Calculated properties

When Sc₅SbSe₂Te₇ in No. 156 is calculated with DFT-LDA (remark: doubtful: it includes the strain energy of another functional's geometry), the E_form is -1.09 eV per atom. We ran PET-OMat-S (machine-learned potential) on BiGaPt₂ in No. 59 and found that its E_form is -0.43 eV per atom. When MnTi₂LiF₁₀ in No. 43 is calculated with PBE+U, the E_form is -3.51 eV per atom. When PbCa₃F₈ in No. 123 is calculated with DFT (PBE), the E_form is -3.52 eV per atom. We ran DFT (PBE) on SnPtS2Se2 in Pm (remark: doubtful: it includes the strain energy of another functional's geometry) and found that its E_form is -0.35 eV per atom. We ran vdW-DF2 on Pb₂ZnO₃ in No. 129 (remark: doubtful: it includes the strain energy of another functional's geometry) and found that its E_form is -1.28 eV per atom. When GeScSb₃Te₇ in No. 156 is calculated with rev-vdW-DF2, the E_form is -0.35 eV per atom. When InAuMn₂ in No. 123 is calculated with DFT-LDA (remark: doubtful: it includes the strain energy of another functional's geometry), the E_form is 0.33 eV per atom. We ran DFT-LDA on Pt₄S₂Se₃Te₃ in No. 156 (remark: doubtful: it includes the strain energy of another functional's geometry) and found that its E_form is -0.36 eV per atom. When LiNi3Cu3Ge in Amm2 is calculated with MACE-MPA-0 (machine-learned potential), the E_form is -0.09 eV per atom. We ran DFT-LDA on NbTaO₅ in No. 6 (remark: doubtful: it includes the strain energy of another functional's geometry) and found that its E_form is -3.06 eV per atom. We ran r2SCAN+D3(BJ) on InBAsBi in No. 160 and found that its E_form is 0.24 eV per atom. When Pb4Ta2O9 in P-3m1 is calculated with MACE-MPA-0 (machine-learned potential), the E_form is -2.04 eV per atom. When SbGaN₂ in No. 156 is calculated with DFT-LDA, the E_form is 0.04 eV per atom. We ran LAK on rock-salt YS in Fm-3m and found that its E_form is -2.18 eV per atom. When PtCrRb₄F₁₂ in No. 166 is calculated with DFT (PBEsol) (remark: doubtful: it includes the strain energy of another functional's geometry), the E_form is -2.47 eV per atom.